Calculated properties

Calculations on As1 Cl3 (P21/c, #14) (at 8 GPa) with TM (remark: doubtful) yield a hole mass (harmonic mean over directions) of 2.797 m_e. Calculations on NaZrPO5 (C2/c) (+1.2% biaxial strain in the (001) plane) with r2SCAN (remark: doubtful) yield a hole mass (harmonic mean over directions) of 0.883 m_e. Calculations on B6P5As (Cm) (+3.38% shear strain between [001] and [010]) with GFN1-xTB (tight binding) yield a hole mass (harmonic mean over directions) of 0.241 m_e, an energy relative to the unstrained cell of 6.080 meV/atom and a shear stress of 4.744 GPa. Calculations on Rb2LaBiS4 (P2/m) with PBEsol yield a hole mass (harmonic mean over directions) of 0.642 m_e. Calculations on F1 K3 S1 (Pm-3m, #221) with r2SCAN yield a hole mass (harmonic mean over directions) of 1.100 m_e, a shear modulus (Hill average) of 16.42 GPa, a Young's modulus (Hill average) of 41.22 GPa, an elastic constant C11 of 66.59 GPa and an elastic constant C12 of 8.86 GPa. Calculations on Cd3Zn2Te4Se (Cm) (at 3 GPa) with PBEsol yield a hole mass (harmonic mean over directions) of 0.169 m_e. Calculations on I3 Na1 Zn1 (C2/m, #12) with vdW-DF yield a hole mass (harmonic mean over directions) of 0.984 m_e. With PBEsol, we obtain for Cs2 H2 Te1 (C2/c, #15) ((010) in-plane biaxial strain of -1%) (remark: doubtful) a hole mass (harmonic mean over directions) of 1.768 m_e.